DFT results

According to HISS, an ordinary Si–O bond near the interface between the SiO2 film and the polar surfaces of 4H-SiC (1.7 Å into the amorphous SiO2 from interface 1, the Si face, (0001), of 4H-SiC against SiO2, total charge 0, reaction: among the atoms of Si-O + HF, a step that breaks F-H and forms Si-F and O-H) (remark: one path at one site in one model; a more direct path may be much lower; not checked against measurements) has a barrier for the forward reaction of 1.20 eV and a barrier height for the reverse reaction of 0.20 eV.